Computed values

[DFT-r2SCAN] monoclinic ordered LiInS0.5Te1.5 (C2, monoclinic): electron band mass = 0.26 m₀
[CHGNet 0.3.0 (machine-learned potential)] MnP-type VS, -0.5% biaxial strain in the (001) plane: energy difference ΔE with respect to the unstrained lattice = 0.508 meV per atom, mean in-plane stress σ∥ (positive = tensile) = -1.089 GPa